ordered Y3AsTe0.5S1.5 in C2/m | r2SCAN (remark: metallic, and in good metals electrons carry most of the heat) | bulk-to-shear modulus ratio 1.60 | longitudinal sound velocity 5.40 km/s | transverse speed of sound 3.15 km/s | average elastic wave velocity v_m 3.50 km/s | T_Debye 363 K | κ_L,min 0.79 W/(m K)
Be1 Na1 Sb1 in P6_3/mmc | r2SCAN | bulk-to-shear modulus ratio 1.36 | longitudinal sound velocity 4.46 km/s | transverse speed of sound 2.72 km/s | average elastic wave velocity v_m 3.00 km/s | T_Debye 313 K | κ_L,min 0.68 W/(m K)
strontium fluorapatite (Sr5(PO4)3F) | r2SCAN | bulk-to-shear modulus ratio 1.95 | longitudinal sound velocity 5.84 km/s | transverse speed of sound 3.22 km/s | average elastic wave velocity v_m 3.59 km/s | T_Debye 441 K | κ_L,min 1.2 W/(m K)
Ag1 Au1 Se4 in P2/c | r2SCAN | bulk-to-shear modulus ratio 2.07 | longitudinal sound velocity 2.92 km/s | transverse speed of sound 1.58 km/s | average elastic wave velocity v_m 1.76 km/s | T_Debye 182 K | κ_L,min 0.41 W/(m K)